Calculated properties

Q: What does MACE-MPA-0 (machine-learned potential) give for CSe2 (carbon diselenide) in Pa-3 (at 3 GPa) (remark: doubtful: it includes the strain energy of another functional's geometry)?
A: The enthalpy relative to the P42/mnm phase is 4.70 meV/atom.